r²SCAN predicts that Fr2Li3GaO4 (Ibam) has an E_f of -1.9 eV atom⁻¹.
r²SCAN predicts that cubic Y3Sb5O12 (No. 217) has an E_f of -2.4 eV atom⁻¹.
r²SCAN predicts that cubic AlFeCrW (No. 216) has an E_f of 0.0 eV atom⁻¹.
r²SCAN predicts that orthorhombic Ni2VP3 (No. 26) has an E_f of -0.6 eV atom⁻¹.
r2SCAN+rVV10 gives Rb4Cd3SnBr12 (Im-3m) an E_f of -1.4 eV atom⁻¹.
r²SCAN gives tetragonal Zn3Cu12Mn (No. 123) an E_f of -0.1 eV atom⁻¹.
r²SCAN gives monoclinic NiTeSe3 (No. 12) an E_f of -0.1 eV atom⁻¹.
r2SCAN+rVV10 gives triclinic C12H8O4 (No. 2) an E_f of -0.3 eV atom⁻¹.